Computed values

## VSe (space group P63/mmc), -2.4% biaxial strain in the (10-10) plane
MACE-MPA-0 (machine-learned potential) results
remark: not the ground state
energy relative to the unstrained cell: 2.816 meV/atom
mean in-plane stress, positive in tension: -1.071 GPa

## orthorhombic Sc₃RhNi₂Ge₃ (space group Amm2, no. 38), +4.5% shear strain between [001] and [010]
PET-OMAD-S (machine-learned potential) results
energy relative to the unstrained cell: 7.099 meV/atom
shear stress: 3.269 GPa